## Ti3Pt2PdCu2Al (Amm2)
SevenNet-l3i5 (machine-learned potential) results
wavenumber of the lowest-lying optical phonon at the Brillouin zone centre (negative if imaginary): 45.36 cm-1

## LiIrSe2 (P-3m1)
MACE-MPA-0 (machine-learned potential) results
wavenumber of the lowest-lying optical phonon at the Brillouin zone centre (negative if imaginary): 136.9 cm-1